Computed values

DFT (r2SCAN) predicts that La$_{3}$Ir$_{2}$Pt$_{2}$Si$_{4}$ in #71 has a plasma frequency of 2.85 eV, a rms Fermi velocity of 3.18 ×10⁵ m/s, a resistivity times mean free path of 21.4 ×10⁻¹⁶ Ω m², a lowest plasma frequency of 2.36 eV, a highest plasma frequency of 3.53 eV and a resistivity times mean free path along best axis of 14.3 ×10⁻¹⁶ Ω m².
DFT (r2SCAN) predicts that Sc6Rh2Sn in Immm has a plasma frequency of 1.53 eV, a rms Fermi velocity of 1.71 ×10⁵ m/s, a resistivity times mean free path of 40.3 ×10⁻¹⁶ Ω m², a lowest plasma frequency of 1.51 eV, a highest plasma frequency of 1.55 eV and a resistivity times mean free path along best axis of 36.2 ×10⁻¹⁶ Ω m².
DFT (r2SCAN) gives LaNi$_{4}$Ge$_{2}$ in #166 a plasma frequency of 4.19 eV, a rms Fermi velocity of 3.68 ×10⁵ m/s, a resistivity times mean free path of 11.3 ×10⁻¹⁶ Ω m², a lowest plasma frequency of 2.85 eV, a highest plasma frequency of 4.72 eV and a resistivity times mean free path along best axis of 9.30 ×10⁻¹⁶ Ω m².
DFT (r2SCAN) gives SrRuPdSn$_{2}$ in #129 a plasma frequency of 4.02 eV, a rms Fermi velocity of 5.24 ×10⁵ m/s, a resistivity times mean free path of 17.3 ×10⁻¹⁶ Ω m², a lowest plasma frequency of 2.90 eV, a highest plasma frequency of 4.48 eV and a resistivity times mean free path along best axis of 14.2 ×10⁻¹⁶ Ω m².
DFT (r2SCAN) predicts that Y$_{3}$IrPt$_{2}$In$_{3}$ in #189 has a plasma frequency of 3.86 eV, a rms Fermi velocity of 4.14 ×10⁵ m/s, a resistivity times mean free path of 15.5 ×10⁻¹⁶ Ω m², a lowest plasma frequency of 3.62 eV, a highest plasma frequency of 4.29 eV and a resistivity times mean free path along best axis of 11.3 ×10⁻¹⁶ Ω m².
DFT (r2SCAN) gives Zr$_{5}$Rh$_{4}$Cu in #123 a plasma frequency of 5.02 eV, a rms Fermi velocity of 4.33 ×10⁵ m/s, a resistivity times mean free path of 9.22 ×10⁻¹⁶ Ω m², a lowest plasma frequency of 3.33 eV, a highest plasma frequency of 5.68 eV and a resistivity times mean free path along best axis of 7.18 ×10⁻¹⁶ Ω m².
DFT (r2SCAN) gives Pd$_{4}$Au$_{2}$Ga in #1 a plasma frequency of 4.33 eV, a rms Fermi velocity of 5.83 ×10⁵ m/s, a resistivity times mean free path of 16.2 ×10⁻¹⁶ Ω m², a lowest plasma frequency of 3.95 eV, a highest plasma frequency of 4.76 eV and a resistivity times mean free path along best axis of 13.6 ×10⁻¹⁶ Ω m².
DFT (r2SCAN) predicts that Au$_{5}$AlSn$_{2}$ in #12 has a plasma frequency of 6.33 eV, a rms Fermi velocity of 9.81 ×10⁵ m/s, a resistivity times mean free path of 12.8 ×10⁻¹⁶ Ω m², a lowest plasma frequency of 5.71 eV, a highest plasma frequency of 7.36 eV and a resistivity times mean free path along best axis of 9.47 ×10⁻¹⁶ Ω m².